DFT results

Within optB88-vdW on rev-vdW-DF2 geometries, an ordered monolayer of the aminosilane C10H17NSi (O-H* + R-SiMe2(NMe2) → O-SiMe2R* + HNMe2, R = phenyl) on 4H-SiC(0001), with one OH on each top Si atom (remark: not checked against measurements; on the hexagonally stacked one of this polytype's two terraces; a small difference, which magnifies errors) is found to have a reaction energy per added molecule (on going from 2.44 to 3.05 per nm², negative if favourable) of -0.3 eV. An ordered monolayer of the sulfonic acid C4H10O3S (R-SO3H → RSO3* + ½ H2, R = butyl) on pristine RuAl(110) was studied in BEEF-vdW on rev-vdW-DF2 geometries (remark: not checked against measurements; r2SCAN+rVV10's magnetism here may be an artefact; a small difference, which magnifies errors), where its reaction energy per added molecule (on going from 3.19 to 3.99 per nm², negative if favourable) equals -2.1 eV. Within optB88-vdW on rev-vdW-DF2 geometries, an ordered monolayer of the amine C10H6F17N (R-NH2 → RNH2*, R = 1H,1H,2H,2H-perfluorodecyl) on bare Cu(100) (remark: not checked against measurements; a small difference, which magnifies errors) is found to have a reaction energy per added molecule (on going from 2.25 to 2.63 per nm², negative if favourable) of -2.0 eV and a reaction energy per added molecule (on going from 2.63 to 3.16 per nm², negative if favourable) of -2.0 eV. Within BEEF-vdW on rev-vdW-DF2 geometries, an ordered monolayer of the silanetriol C6H8O3Si (O-H* + R-Si(OH)3 → O-Si(OH)2R* + H2O, R = phenyl) on hydroxylated rutile SnO2(110), with 4.7 terminal OH and 4.7 bridging OH per nm² (remark: not checked against measurements; sensitive to the slab's thickness; the silanes aren't cross-linked; a small difference, which magnifies errors; at one density or more, includes a rearrangement of the surface) is found to have a reaction energy per added molecule (on going from 3.11 to 4.66 per nm², negative if favourable) of 1.2 eV. Within r2SCAN+rVV10 on rev-vdW-DF2 geometries, an ordered monolayer of the carboxylic acid C8H8O2 (R-COOH → RCOO* + H*, R = benzyl, H* on a surface anion) on bare anatase TiO2(101) (remark: not checked against measurements; a small difference, which magnifies errors) is found to have a reaction energy per added molecule (on going from 2.58 to 3.45 per nm², negative if favourable) of -1.8 eV and a reaction energy per added molecule (on going from 3.45 to 5.17 per nm², negative if favourable) of -0.9 eV. Within BEEF-vdW on rev-vdW-DF2 geometries, an ordered monolayer of the phosphonic acid C10H6F17O3P (R-PO(OH)2 → RPO3H* + H*, R = 1H,1H,2H,2H-perfluorodecyl, H* on a surface anion) on pristine AlN(10$\bar{1}$0) (remark: not checked against measurements; a small difference, which magnifies errors; at one density or more, protons moved, so the layer isn't quite the equation's product) is found to have a reaction energy per added molecule (on going from 2.16 to 2.59 per nm², negative if favourable) of -6.5 eV and a reaction energy per added molecule (on going from 2.59 to 3.24 per nm², negative if favourable) of -8.5 eV. Within BEEF-vdW on rev-vdW-DF2 geometries, an ordered monolayer of the alcohol C12H26O (R-OH → RO* + H*, R = dodecyl, H* on a surface anion) on clean monoclinic ZrO$_{2}$(001) (remark: not checked against measurements; the surface may rebuild to a lower form; a small difference, which magnifies errors; at one density or more, includes a rearrangement of the surface) is found to have a reaction energy per added molecule (on going from 2.48 to 3.73 per nm², negative if favourable) of -1.9 eV. An ordered monolayer of the phosphonic acid C8H19O3P (R-PO(OH)2 → RPO3H* + ½ H2, R = octyl) on pristine TiC(100) was studied in rev-vdW-DF2 (remark: not checked against measurements; a small difference, which magnifies errors), where its reaction energy per added molecule (on going from 3.06 to 3.57 per nm², negative if favourable) equals -3.4 eV and its reaction energy per added molecule (on going from 3.57 to 4.29 per nm², negative if favourable) equals -2.1 eV. An ordered monolayer of the thiol C11H24S (R-SH → RS* + ½ H2, R = undecyl) on pristine NiAl(110) was studied in optB88-vdW on rev-vdW-DF2 geometries (remark: not checked against measurements; a small difference, which magnifies errors), where its reaction energy per added molecule (on going from 3.46 to 4.33 per nm², negative if favourable) equals -2.1 eV. An ordered monolayer of the alkyne C12H5F17 (R-C≡CH → RCC* + ½ H2, R = 1H,1H,2H,2H-perfluorodecyl) on clean Al(111) was studied in BEEF-vdW on rev-vdW-DF2 geometries (remark: not checked against measurements; a thicker slab binds a little more weakly; a small difference, which magnifies errors), where its reaction energy per added molecule (on going from 2.42 to 2.90 per nm², negative if favourable) equals -0.8 eV and its reaction energy per added molecule (on going from 2.90 to 3.63 per nm², negative if favourable) equals -1.5 eV. An ordered monolayer of the carboxylic acid C7H6O2 (R-COOH → RCOO* + H*, R = phenyl, H* on a surface anion) on bare tetragonal SrTiO3(001), SrO-ended was studied in BEEF-vdW on rev-vdW-DF2 geometries (remark: not checked against measurements; a small difference, which magnifies errors), where its reaction energy per added molecule (on going from 2.20 to 3.30 per nm², negative if favourable) equals -1.7 eV and its reaction energy per added molecule (on going from 3.30 to 4.95 per nm², negative if favourable) equals -1.3 eV. An ordered monolayer of the phosphonic acid C10H6F17O3P (R-PO(OH)2 → RPO3H* + H*, R = 1H,1H,2H,2H-perfluorodecyl, H* on a surface anion) on bare α-Al2O3(1-102) was studied in BEEF-vdW on rev-vdW-DF2 geometries (remark: not checked against measurements; a small difference, which magnifies errors; at one density or more, protons moved, so the layer isn't quite the equation's product), where its reaction energy per added molecule (on going from 2.05 to 2.74 per nm², negative if favourable) equals -4.5 eV and its reaction energy per added molecule (on going from 2.74 to 3.08 per nm², negative if favourable) equals -3.9 eV. Within BEEF-vdW on rev-vdW-DF2 geometries, an ordered monolayer of the phosphonic acid C11H25O4P (R-PO(OH)2 → RPO3H* + ½ H2, R = 11-hydroxyundecyl) on clean Pt(111) (remark: not checked against measurements; a small difference, which magnifies errors; at one density or more, includes a rearrangement of the surface) is found to have a reaction energy per added molecule (on going from 4.28 to 5.00 per nm², negative if favourable) of 0.5 eV. An ordered monolayer of the alkene C8H7F9 (Si-H* + R-CH=CH2 → Si-CH2CH2R*, R = 1H,1H,2H,2H-perfluorohexyl) on (111) face of Si with one Si–H bond per top-layer atom was studied in BEEF-vdW on rev-vdW-DF2 geometries (remark: not checked against measurements; a small difference, which magnifies errors), where its reaction energy per added molecule (on going from 2.23 to 2.61 per nm², negative if favourable) equals -1.4 eV and its reaction energy per added molecule (on going from 2.61 to 3.13 per nm², negative if favourable) equals -1.7 eV. Within BEEF-vdW on rev-vdW-DF2 geometries, an ordered monolayer of the amine C4H11N (R-NH2 → RNH2*, R = butyl) on clean Ru(10$\bar{1}$0) (remark: not checked against measurements; a small difference, which magnifies errors) is found to have a reaction energy per added molecule (on going from 3.49 to 4.36 per nm², negative if favourable) of -0.5 eV. An ordered monolayer of the carboxylic acid C11H5F17O2 (R-COOH → RCOO* + ½ H2, R = 1H,1H,2H,2H-perfluorodecyl) on clean Mo(110) was studied in BEEF-vdW on rev-vdW-DF2 geometries (remark: not checked against measurements; a small difference, which magnifies errors; at one density or more, a carboxylate has bent over, and binds through its carbon too), where its reaction energy per added molecule (on going from 2.86 to 3.58 per nm², negative if favourable) equals -3.2 eV. An ordered monolayer of the alkyne C8H6 (R-C≡CH → RCC* + ½ H2, R = phenyl) on clean Ag(111) was studied in optB88-vdW on rev-vdW-DF2 geometries (remark: not checked against measurements; a small difference, which magnifies errors), where its reaction energy per added molecule (on going from 3.47 to 3.97 per nm², negative if favourable) equals -1.3 eV and its reaction energy per added molecule (on going from 3.97 to 4.63 per nm², negative if favourable) equals -0.8 eV. Within BEEF-vdW on rev-vdW-DF2 geometries, an ordered monolayer of the carboxylic acid C11H5F17O2 (R-COOH → RCOO* + H*, R = 1H,1H,2H,2H-perfluorodecyl, H* on a surface anion) on bare rutile GeO2(110) (remark: not checked against measurements; sensitive to the slab's thickness; a small difference, which magnifies errors) is found to have a reaction energy per added molecule (on going from 2.24 to 2.80 per nm², negative if favourable) of -2.6 eV and a reaction energy per added molecule (on going from 2.80 to 3.74 per nm², negative if favourable) of -0.9 eV. An ordered monolayer of the carboxylic acid C5H10O2 (R-COOH → RCOO* + ½ H2, R = butyl) on bare CoSi2(111), ending in a Si-Co-Si trilayer was studied in rev-vdW-DF2 (remark: not checked against measurements; a small difference, which magnifies errors), where its reaction energy per added molecule (on going from 3.28 to 4.10 per nm², negative if favourable) equals -2.3 eV. An ordered monolayer of the alcohol C8H18O (R-OH → RO* + ½ H2, R = octyl) on clean Ir(111) was studied in rev-vdW-DF2 (remark: not checked against measurements; a thicker slab probably binds a little more strongly; a small difference, which magnifies errors), where its reaction energy per added molecule (on going from 3.93 to 4.49 per nm², negative if favourable) equals -0.1 eV and its reaction energy per added molecule (on going from 4.49 to 5.24 per nm², negative if favourable) equals -0.6 eV. Within rev-vdW-DF2, an ordered monolayer of the amine C18H39N (R-NH2 → RNH2*, R = octadecyl) on clean Ti(0001) (remark: not checked against measurements; r2SCAN+rVV10's magnetism here may be an artefact; a small difference, which magnifies errors; at one density or more, without spin, though the layer may be magnetic) is found to have a reaction energy per added molecule (on going from 3.85 to 4.49 per nm², negative if favourable) of -2.2 eV and a reaction energy per added molecule (on going from 4.49 to 5.39 per nm², negative if favourable) of -1.9 eV. Within rev-vdW-DF2, an ordered monolayer of the amine C10H6F17N (R-NH2 → RNH2*, R = 1H,1H,2H,2H-perfluorodecyl) on clean Pd(111) (remark: not checked against measurements; r2SCAN+rVV10's magnetism here may be an artefact; a small difference, which magnifies errors) is found to have a reaction energy per added molecule (on going from 2.54 to 3.05 per nm², negative if favourable) of -0.8 eV and a reaction energy per added molecule (on going from 3.05 to 3.81 per nm², negative if favourable) of -1.4 eV. An ordered monolayer of the phosphonic acid C11H23O3P (R-PO(OH)2 → RPO3H* + ½ H2, R = undec-10-enyl) on clean Rh(111) was studied in r2SCAN+rVV10 on rev-vdW-DF2 geometries (remark: not checked against measurements; a small difference, which magnifies errors), where its reaction energy per added molecule (on going from 3.22 to 4.02 per nm², negative if favourable) equals -3.0 eV and its reaction energy per added molecule (on going from 4.02 to 4.60 per nm², negative if favourable) equals -1.9 eV. An ordered monolayer of the phosphonic acid C6H6F9O3P (R-PO(OH)2 → RPO3H* + ½ H2, R = 1H,1H,2H,2H-perfluorohexyl) on clean Ta(110) was studied in r2SCAN+rVV10 on rev-vdW-DF2 geometries (remark: not checked against measurements; a small difference, which magnifies errors), where its reaction energy per added molecule (on going from 2.61 to 3.26 per nm², negative if favourable) equals -4.0 eV and its reaction energy per added molecule (on going from 3.26 to 3.72 per nm², negative if favourable) equals -3.2 eV.